Simulation summary

## ZrWMoO7 [P1]
r2SCAN+rVV10 results
magnetic moment per atom: 0.0 μB/atom

## LaPtNbO6 [P21/c]
HSE06 results
magnetic moment per atom: 0.0 μB/atom

## Zn3Fe2Al4Te12 [P1]
r2SCAN+rVV10 results
magnetic moment per atom: 0.0 μB/atom

## V2O5 [Pnma]
r2SCAN+U+rVV10 results
magnetic moment per atom: 0.0 μB/atom

## YHfGe2N5 [P3m1]
r2SCAN results
magnetic moment per atom: 0.0 μB/atom

## WRe4C2N [P-6m2]
r2SCAN results
magnetic moment per atom: 0.0 μB/atom

## Cd2BeO3 [Pmc2_1]
r2SCAN results
magnetic moment per atom: 0.0 μB/atom

## PtIn2Te5 [R-3m]
r2SCAN+rVV10 results
magnetic moment per atom: 0.0 μB/atom